Computed values

At the HSE06 level, orthorhombic ordered Ga₀.₅Al₁.₅O₃ (space group Imm2) shows a total magnetic moment per atom of 0.00 μB per atom.
At the r2SCAN level, YSn3 (space group Amm2) shows a total magnetic moment per atom of 0.00 μB per atom.